thermal ALD of Rh on Rh(111) from Rh(Me-amd)(CO)2, then H2O, doses: 10 Pa for 2 s then 100 Pa for 10 s, with 5 s purges, Me-amd: N,N'-dimethylacetamidinate by a mean-field microkinetic model on RPBE//rev-vdW-DF2 (worse than guessing on published processes) (remark: this model missed its lab check; the model has no sink for the precursor's carbon, so any that stays limits growth; unlimited, CVD-like growth from an endless supply of gas) → net Rh deposition per ALD cycle at 100 °C 0.93 atoms/nm²